{"compound": "intermetallic CoPdAg₂In", "space_group": "P3m1", "system": "ε_biax = +0.8% in the (0001) plane", "method": "LDA", "N(E) within ~0.2 eV of EF [states/eV per atom]": 1.346, "spin polarization near the Fermi level [%]": -71.57, "highest spin magnetic moment among all atomic sites [Bohr magnetons]": 1.707}
{"compound": "NbMoSeTe₃", "space_group": "P3m1", "system": "ε_biax = -1.5% in the (0001) plane", "method": "HSE06", "total magnetic moment per atom [Bohr magnetons per atom]": 0.14}
{"compound": "magnesium cadmium zinc oxide (MgCd₃Zn₂O₆)", "space_group": "P3m1", "method": "PBEsol", "softest optical mode frequency at q = 0 (negative if unstable) [1/cm]": 28.84, "average κL at 300 K [W m-1 K-1]": 7.599, "phonon thermal conductivity perpendicular to the c-axis at 300 K [W m-1 K-1]": 9.814, "κl,avg (300 K, no isotope scattering) [W m-1 K-1]": 7.914}
{"compound": "intermetallic Cu₆AuAl", "space_group": "P6̄m2", "method": "PBEsol", "E_form [eV atom⁻¹]": -0.11}